DFT results

* InAl2N3 [P-3m1], +1.6% uniaxial strain along [11-20], other dimensions held: LDA calculated lowest direct band-gap energy E_dir 2.876 eV